adsorbate-free W(110), surface W atom (bonded to 10 W, and to B of the adsorbate; level with the adsorbate-free surface's top heavy atom; one of 3 alike) beside reacted BCl3 (split into BCl (on W) and 2 × Cl (on W)), θ = 0.88 nm⁻² | r2SCAN on r2SCAN+rVV10 geometries (remark: other products may be lower) | Bader effective charge of tungsten in the ground state 0.13 e | atoms-in-molecules (AIM) charge on W with the core vacancy present and its charge counted -0.49 e | full span of initial-state W 4f7/2 XPS shifts within the set of like atoms (highest − lowest) 0.24 eV